Q: What does r2SCAN+rVV10 give for MgSn3Br8 (C222)?
A: The energy separation between the two highest valence bands is 1.21 eV.

Q: What does DFT-r2SCAN give for tetragonal Pd$_9$Pt$_2$Sb (P4/mmm)?
A: The magnitude of the spin contribution to the palladium magnetic moment in the presence of SOC is 0.03 μB and the magnitude of the spin contribution to the platinum magnetic moment in the presence of SOC is 0.07 μB.